Computed values

Mg2SnGeP4 (I-4), free carriers (electrons) / HSE06+SOC / (S²σ/τ)_max at room temperature 14 ×10¹⁰ W/(m K² s) / (S²σ/τ)_max at T = 600 K 51 ×10¹⁰ W/(m K² s) / (S²σ/τ)_max at T = 900 K 88 ×10¹⁰ W/(m K² s)
BaLaMgSbO6 (F-43m), hole carriers / HSE06+SOC / (S²σ/τ)_max at room temperature 32 ×10¹⁰ W/(m K² s) / (S²σ/τ)_max at T = 600 K 56 ×10¹⁰ W/(m K² s) / (S²σ/τ)_max at T = 900 K 69 ×10¹⁰ W/(m K² s)
Sr2La2O5 (Cmce), free carriers (electrons) / r2SCAN+SOC / (S²σ/τ)_max at room temperature 6.7 ×10¹⁰ W/(m K² s) / (S²σ/τ)_max at T = 600 K 16 ×10¹⁰ W/(m K² s) / (S²σ/τ)_max at T = 900 K 22 ×10¹⁰ W/(m K² s)
Pd2GeO6 (C2/m), hole carriers / HSE06+SOC / (S²σ/τ)_max at room temperature 18 ×10¹⁰ W/(m K² s) / (S²σ/τ)_max at T = 600 K 32 ×10¹⁰ W/(m K² s) / (S²σ/τ)_max at T = 900 K 37 ×10¹⁰ W/(m K² s)
HgC12N6H8Br2 (P-1), free carriers (electrons) / r2SCAN+SOC (remark: The undoped crystal's own electrons and holes change the coefficient by 10 μV/K or more up to 10¹⁸ per cm³ at 900 K, and the second set's often at heavier doping and lower temperature too. Those values hang on the gap, and on giving electrons and holes the same relaxation time. r2SCAN usually makes a gap too narrow. HSE06 gives these bands a gap of 2.51 eV) / (S²σ/τ)_max at room temperature 7.0 ×10¹⁰ W/(m K² s) / (S²σ/τ)_max at T = 600 K 7.4 ×10¹⁰ W/(m K² s) / (S²σ/τ)_max at T = 900 K 6.3 ×10¹⁰ W/(m K² s)
ScSi4B18C (C2/m), holes / r2SCAN+SOC (remark: The undoped crystal's own electrons and holes change the coefficient by 10 μV/K or more up to 10¹⁸ per cm³ at 900 K, and the second set's often at heavier doping and lower temperature too. Those values hang on the gap, and on giving electrons and holes the same relaxation time. r2SCAN usually makes a gap too narrow) / (S²σ/τ)_max at room temperature 20 ×10¹⁰ W/(m K² s) / (S²σ/τ)_max at T = 600 K 40 ×10¹⁰ W/(m K² s) / (S²σ/τ)_max at T = 900 K 51 ×10¹⁰ W/(m K² s)
K2PbP4O12 (I-4), free carriers (electrons) / HSE06+SOC / (S²σ/τ)_max at room temperature 4.5 ×10¹⁰ W/(m K² s) / (S²σ/τ)_max at T = 600 K 7.2 ×10¹⁰ W/(m K² s) / (S²σ/τ)_max at T = 900 K 7.4 ×10¹⁰ W/(m K² s)
BaSr3O4 (Cmmm), hole carriers / r2SCAN+SOC / (S²σ/τ)_max at room temperature 26 ×10¹⁰ W/(m K² s) / (S²σ/τ)_max at T = 600 K 63 ×10¹⁰ W/(m K² s) / (S²σ/τ)_max at T = 900 K 82 ×10¹⁰ W/(m K² s)
wurtzite ZnTe (P63mc), electrons / r2SCAN+SOC / max. power factor/τ (Seebeck magnitude ≥ 100 μV/K, T = 300 K) 3.0 ×10¹⁰ W/(m K² s) / max. power factor/τ (Seebeck magnitude ≥ 100 μV/K, T = 600 K) 71 ×10¹⁰ W/(m K² s)
Tl2CdSnTe4 (I-42m), hole carriers / HSE06+SOC / (S²σ/τ)_max at room temperature 3.3 ×10¹⁰ W/(m K² s) / (S²σ/τ)_max at T = 600 K 8.1 ×10¹⁰ W/(m K² s) / (S²σ/τ)_max at T = 900 K 14 ×10¹⁰ W/(m K² s)
Ge2Sb2Se5 (P-3m1), free carriers (electrons) / r2SCAN+SOC (remark: The undoped crystal's own electrons and holes change the coefficient by 10 μV/K or more up to 10¹⁹ per cm³ at 600 K and up to 10¹⁹ at 900 K, and the second set's often at heavier doping and lower temperature too. Those values, of which some even have their sign reversed, hang on the gap, and on giving electrons and holes the same relaxation time. r2SCAN usually makes a gap too narrow. HSE06 gives these bands a gap of 0.38 eV) / max. power factor/τ (Seebeck magnitude ≥ 100 μV/K, T = 300 K) 2.5 ×10¹⁰ W/(m K² s)
half-Heusler ScNiBi (F-43m), holes / HSE06+SOC / (S²σ/τ)_max at room temperature 6.0 ×10¹⁰ W/(m K² s) / (S²σ/τ)_max at T = 600 K 16 ×10¹⁰ W/(m K² s) / (S²σ/τ)_max at T = 900 K 27 ×10¹⁰ W/(m K² s)